According to r²SCAN+rVV10, Pb(OH)2·H2O in No. 4 has a volume per atom of 10.1 Å³ per atom.
According to r²SCAN+rVV10, La2GeTe in No. 166 has a volume per atom of 32.5 Å³ per atom.
At the r2SCAN level, La3C14 in No. 12 shows an E_compound − E_competing phases of 8 meV/atom.
According to r2SCAN, ideal β-cristobalite SiO2 has a formation energy from the elements of -3.00 eV atom⁻¹. As measured, it has a formation enthalpy of -905.5 kJ/mol (high cristobalite, 298 K).
According to r2SCAN, ZrHfN2 in No. 123 has a formation energy from the elements of -1.91 eV atom⁻¹.
According to HSE06, PtRbCsP2 in No. 63 has a theoretical Eg^dir of 1.70 eV.
According to r2SCAN, Pd2Mn in No. 62 has a formation energy from the elements of -0.45 eV atom⁻¹.
At the r2SCAN level, half-Heusler IrHfSb shows a magnetization M of 0.00 μB/atom.